Computed values

compound & symmetry & theory & shear modulus [GPa] & Young's modulus of elasticity [GPa] & Poisson's ratio & density [g/cm3] & bulk modulus [GPa] & universal anisotropy index (5G_V/G$_R$ + K$_V$/K$_R$ − 6) \\
\hline
Sc5Rh4Ga & P4/mmm & DFT (r2SCAN) & 57.4 & 150 & 0.31 & 6.91 & 132 & 0.05 \\
rhombohedral YCoRu$_2$Ga$_4$ & R-3m, rhombohedral & DFT (r2SCAN) & 58.1 & 151 & 0.30 & 8.29 & 117 & 2.0 \\
tetragonal Co$_2$AuAl$_3$ & P4/mmm, tetragonal & DFT (r2SCAN) & 81.6 & 210 & 0.29 & 8.43 & 165 & 0.46 \\
Ba2(O2)F6 & P-1 & DFT (r2SCAN) & 12.2 & 33.2 & 0.36 & 4.05 & 34.0 & 2.1 \\
hexagonal Y$_2$CuAuSi$_2$ & P-6m2, hexagonal & DFT (r2SCAN) & 52.9 & 136 & 0.28 & 6.93 & 98.7 & 0.55 \\
monoclinic Sc$_3$Pd$_7$Si$_4$ & C2/m, monoclinic & DFT (r2SCAN) & 58.5 & 156 & 0.33 & 7.44 & 153 & 0.32 \\
Ba2PdAu6Si & R-3m & DFT (r2SCAN) & 20.4 & 56.3 & 0.38 & 11 & 79.0 & 1.7 \\
orthorhombic Sc$_2$TaCo$_2$ & Immm, orthorhombic & DFT (r2SCAN) & 42.3 & 113 & 0.34 & 7.68 & 115 & 0.91 \\